DFT results

r2SCAN run on Li₂Nb₄O₁₁ (201̄) surface (C2/c) finished: surface energy = 0.91 J m⁻²
r2SCAN run on Sr₄IrO₆ (134̄1) surface (R3̄c) (remark: may be polar) finished: surface energy = 1.13 J m⁻²
r2SCAN run on ScNi4Sn (F-43m), (211) surface, no spin finished: surface energy = 1.82 J m⁻²
r²SCAN+rVV10 run on Li2HoYTe4 (P-3m1), (01-13) surface finished: surface energy = 0.55 J m⁻²
r2SCAN run on Sc₂Ga₄O₉ (112̄2) surface (P6₃/mcm), another cut finished: surface energy = 1.47 J m⁻²
r2SCAN run on Sr₁₀As₂Se₇ (101̄) surface (P2₁/c) finished: surface energy = 0.48 J m⁻²
r2SCAN run on Hf₂TaAlC₂ (101̄0) surface (P6₃/mmc) finished: surface energy = 2.03 J m⁻²
r2SCAN run on VOs (110) surface (Pm3̄m) finished: surface energy = 2.88 J m⁻²